Simulation summary

HSE06 predicts that Ta₃NbN₄O₄ (space group P1) has a calculated min. direct gap of 3.240 eV. LDA predicts that RbKBr2 (space group Fm-3m) has a calculated min. direct gap of 4.283 eV. r²SCAN+D3(BJ) gives In₂Sb₂S₃Se₃ (space group R3m) (biaxially strained by +2% in the (0001) plane, cell otherwise fixed) a calculated min. direct gap of 1.249 eV. HSE06 predicts that Cd₂Zn₂Se₃Te (space group Cm) has a calculated min. direct gap of 1.698 eV. DD-r²SCANH gives Pt₂S₂ClF₃ (space group P1) a calculated min. direct gap of 3.817 eV. HSE06 gives K₂CdSnS₄ (space group I4̄2m) (+1.5% isotropic strain within the (110) plane) a calculated min. direct gap of 3.100 eV. HSE06 gives Hf₂TiSnC₄ (space group P3m1) a calculated min. direct gap of 1.938 eV. r2SCAN predicts that cubic antiperovskite Na₃TeH has a calculated min. direct gap of 3.572 eV.